DFT results

With PBE+D3(BJ), we obtain for ordered ZrS0.5Se0.5Te (space group P3m1) (uniaxial strain ε = -1% along [1-100]) (remark: doubtful) a DOS near E$_F$ (about ±0.2 eV) of 0.231 states/eV per atom. With GFN1-xTB (tight binding), we obtain for NiIr$_7$ (space group C2/m, monoclinic) a lowest Γ-point phonon frequency excluding acoustic modes (imaginary reported as negative) of 59.39 cm-1.